Computed values

TiMo4 (I4/m, no. 87) by optPBE-vdW => electronic DOS in a window of about ±0.2 eV centered on the Fermi energy 0.627 states/eV per atom
Ba3Zn2Sn2Pb2 (Cm) by r2SCAN+SOC => electronic DOS in a window of about ±0.2 eV centered on the Fermi energy 0.245 states/eV per atom
Hf2Zr3N5 (I4/mmm, no. 139) by r2SCAN => electronic DOS in a window of about ±0.2 eV centered on the Fermi energy 0.313 states/eV per atom
Sn2Si3 (Imma, no. 74), using the Ge2Si3 cell parameters by AM05 => electronic DOS in a window of about ±0.2 eV centered on the Fermi energy 0.085 states/eV per atom